## wurtzite ZnO in P6₃mc, fluorine atom occupying an oxygen lattice site next to a vacant zinc site (F_O–Vac_Zn), charge 0, spin 1/2, about C1 symmetry, nucleus: Zn with 4 O at 1.94 to 2.00 Å, 2.0 Å from the atom with the most spin, the lower in isotropic coupling's size of 2 such
HSE06 results
remark: the isotropic part lacks core polarization
isotropic part of the zinc-67 hyperfine coupling: -18.1 MHz
axial hyperfine parameter b(⁶⁷Zn) (where A∥ = a + 2b): -1.68 MHz